First-principles data

* PtCu3O4 (Pmna): r2SCAN+U+rVV10 shear modulus 37.4 GPa, Young's modulus 105 GPa
* Rh5Mn4C (P42/m): DFT (r2SCAN) net moment 0.20 μB/atom
* Ta2Hf2B2C3 (P-3m1): DFT (r2SCAN) density 13.05 g/cm³, energy above competing phases 25 meV/atom, cohesive energy 8.00 eV/atom, states at Fermi level 0.18 per eV per atom
* Ca4O3 (Pmmm): DFT (r2SCAN) energy of formation -2.72 eV/atom
* VCuKF7 (C2/c): hybrid DFT (HSE06) mean altermagnetic splitting in HSE06 0.074 eV
* CoMn2S3 (Cm): r2SCAN+rVV10 volume 19.9 Å³/atom
* SrAuSb (I41md): r2SCAN+rVV10 density 7.94 g/cm³, energy above competing phases 75 meV/atom, cohesive energy 3.78 eV/atom, states at Fermi level 0.28 per eV per atom
* Sc3CuO6 (P-31m): DFT (r2SCAN) volume 12.1 Å³/atom
* MnFeSi5 (Imma): DFT (r2SCAN) net moment 0.00 μB/atom
* Eu3Cu2Se4 (P-3m1): DFT (r2SCAN) density 6.83 g/cm³, energy above competing phases 106 meV/atom, cohesive energy 4.25 eV/atom, states at Fermi level 0.07 per eV per atom
* Ti2P4TeSe11 (P1): r2SCANh volume 30.2 Å³/atom
* Co4MnTiGe2 (Amm2): DFT (r2SCAN) largest atomic moment 3.39 μB, magnetisation 0.85 T, size of the spin polarisation at Fermi level 100 %, lead of parallel spins over the best other order 87 meV per magnetic atom; vs experiment: Co2Mn0.5Ti0.5Ge (alloy, Fm-3m): saturation moment per atom = 0.85 μB (low temperature compared to Tc, SQUID magnetometry)